- OH-covered SiO2 (101) surface (α-cristobalite model) with 4.9 (Si-O)3Si-OH groups per nm², etch step (*CH2)2(*O)SiF + HF(g) + NH3(g) → (*CH2)(*O)SiF2 + *CH3 + NH3(g) (HF breaking the Si-C back bond, with NH3 as the proton's relay; CH2 in place of two of the site's O neighbours), 1.63 nm² slab cell: r²SCAN+rVV10 (remark: the saddle covers only a later part of the step) q_Bader(Si, reacting atom) at the TS 3.20 e, q_Bader(C, reacting atom) at the TS -1.27 e, q_Bader(F, reacting atom) at the TS -0.88 e, q_Bader(N, reacting atom) at the TS -1.07 e
- one W atom on free-standing monolayer 1H-WSe2 with a vacancy of one W and three of its Se neighbours (cut from the upper face): r²SCAN+rVV10 (remark: not checked against measurements; a trap on the path costs more to leave; from below, a trap on the path costs more to leave; leaving the opening costs more) activation energy for passing through the sheet from above, starting from the landing site 0.89 eV, crossing barrier from the lower face to the upper face, with the landed adatom as initial state 0.11 eV